Computed values

## m-zirconia, Cl substituting for O, charge state -1, 3-fold coordinated O site, C1 symmetry
RPBE at r2SCAN's lattice results
interatomic distance d_Cl–Zr from the defect Cl, averaged over 2 adjacent Zr atoms: 2.448 Å